r²SCAN predicts that H interstitial near the GeO2–Ge(001) interface (6.3 Å into the Ge from interface 1, bonded to 2 Ge at charge +1, bonded to 1 Ge at charge -1) (remark: one site in one model; its depth differs with its charge; the same calculation in HSE06 missed its lab check) has a transition level above valence band of Ge (+1/-1) of 0.17 eV.
HISS gives a Ge dangling bond (backed by three Ge) with N in place of the Ge near the interface of Al2O3 on Ge(001) (0.3 Å into the Ge from interface 1, the upper (001) face of Ge against Al2O3) (remark: one site in one model; a metastable level in HSE06; the defect moves or rebonds away from this site; the same calculation in HSE06 missed its lab check) a transition level above valence band of Ge (+2/+1) of 0.12 eV.